Computed values

YPa3N4 (space group P4/nmm) / DFT (PBEsol) / ΔE_f: -1.78 eV atom⁻¹
Mg14Rh6IrCu21 (space group P-1, triclinic) / DFT (r2SCAN) / ΔE_f: -0.21 eV atom⁻¹
TiSi2N4 (space group P-3m1, trigonal) / r2SCAN+rVV10 / ΔE_f: -1.39 eV atom⁻¹
Mg3Al2O6 (space group R-3m, rhombohedral) / DFT (r2SCAN) / ΔE_f: -3.04 eV atom⁻¹
Mg2ZnN2 (space group I4/mmm) / DFT (r2SCAN) / ΔE_f: -0.67 eV atom⁻¹
Ti4Au4C3 (space group P4/mmm) / DFT (r2SCAN) / ΔE_f: -0.54 eV atom⁻¹
Co2Ni5Ga4Sb4 (space group R-3m, rhombohedral) / DFT (r2SCAN) / ΔE_f: -0.24 eV atom⁻¹
BaPbO2 (space group P21/c) / DFT (r2SCAN) / ΔE_f: -2.06 eV atom⁻¹
Y2Os3Ir (space group R-3m) / DFT (r2SCAN) / ΔE_f: -0.45 eV atom⁻¹
Be3TaN3 (space group P-6m2) / r2SCANh / ΔE_f: -1.24 eV atom⁻¹
Cu15Zn2Ga8Al7Te32 (space group P1), no spin / HSEsol / ΔE_f: -0.45 eV atom⁻¹
Ca6Mn5TiO18 (space group P21/c, monoclinic) / r2SCAN+U / ΔE_f: -2.70 eV atom⁻¹
Ca3TeO6 (space group P-31c) / DFT (r2SCAN) / ΔE_f: -2.62 eV atom⁻¹
Ba2As2O7 (barium pyroarsenate) (space group Pnma, orthorhombic) / hybrid DFT (HSE06) / ΔE_f: -2.16 eV atom⁻¹
cuprite (dicopper oxide) / r2SCAN+rVV10 / ΔE_f: -0.49 eV atom⁻¹; vs experiment: formation enthalpy -168.6 kJ/mol (cubic)
CaIrO3 (space group R-3) / DFT (r2SCAN) / ΔE_f: -1.79 eV atom⁻¹
Zr4WMoC2N2 (space group Pmma, orthorhombic) / DFT (r2SCAN) / ΔE_f: -1.21 eV atom⁻¹
CsTi3O3 (space group C2/m, monoclinic) / DFT (r2SCAN) / ΔE_f: -2.29 eV atom⁻¹
Zr2CoAs2 (space group P-3m1, trigonal) / DFT (r2SCAN) / ΔE_f: -1.04 eV atom⁻¹
Sc5AgHg2 (space group I4/mcm, tetragonal) / DFT (r2SCAN) / ΔE_f: -0.31 eV atom⁻¹
K2SrTaO4F (space group Pnma) / DFT (r2SCAN) / ΔE_f: -2.97 eV atom⁻¹
ScMoCo2SiAs (space group Pmn21) / r2SCAN+rVV10 / ΔE_f: -0.59 eV atom⁻¹
InZr4N5 (space group I4/m, tetragonal) / DFT (r2SCAN) / ΔE_f: -1.43 eV atom⁻¹
CaCdTe2O8 (space group P2/c, monoclinic) / DFT (r2SCAN) / ΔE_f: -1.57 eV atom⁻¹